DFT results

HSE06 predicts that a Cu atom occupying a Si lattice site in disilicon dinitride oxide (space group No. 36) (lowest-energy structure taken separately for each charge) (remark: the supercell may bias an open shell's anisotropy; not checked against measurements) has a change in formation energy at a hydrostatic volume change of -1.5% (charge -2, Fermi level at the valence band top) of 180 meV, a change in formation energy at a hydrostatic volume change of +1.5% (charge -2, Fermi level at the valence band top) of -180 meV, a change in formation energy at -2% biaxial strain in the (001) plane (charge -2, Fermi level at the valence band top) of 451 meV, a change in formation energy at +2% biaxial strain in the (001) plane (charge -2, Fermi level at the valence band top) of -482 meV, a change in formation energy at -1% strain under uniaxial stress along [100] (charge -2, Fermi level at the valence band top) of 104 meV and a change in formation energy at +1% strain under uniaxial stress along [100] (charge -2, Fermi level at the valence band top) of -121 meV.